Computed values

Crystal	Symmetry	System	Method	Remark	Surface energy σ [J/m2]
CdBr$_2$Cl$_3$(012) slab	P1	-	r2SCAN+rVV10	may be polar	0.21
IrOs$_8$Mo(102) slab	Amm2	-	DFT-r2SCAN	-	3.61
Cr$_8$AlScCu$_2$S$_{16}$(110) slab	P-4m2	-	DFT-r2SCAN	may be polar	0.67
chalcopyrite SnZnN$_2$(102) slab	-	-	DFT-PBEsol	-	1.68
Co3NiAlSi3	P1	(312) surface, no spin	DFT-r2SCAN	-	2.31
Ni$_3$Sc$_2$Si(10-13) slab	P6$_3$/mmc	no spin	DFT-r2SCAN	-	1.99
corundum-type Ga$_2$O$_3$(01-15) slab	-	-	DFT-r2SCAN	-	1.56
B14Se5	Cm	(010) surface	r2SCAN+rVV10	-	1.66